Computed values

ωB97M-V//r2SCAN+rVV10 predicts that H2O adsorbed on a full inhibitor layer of pivalic acid (bound by tBuCOOH + OH* → C5H9O2* + H2O; 2.8 per nm²) on non-crystalline SiO2 with 4.1 surface OH groups per square nanometer (1.45 nm² cell) (remark: r2SCAN+rVV10 missed its lab check on layers' densities and losses; one patch of a glass that a learned potential made; the slab has a lower form) has a molecular adsorption energy (negative if bound) of -0.49 eV.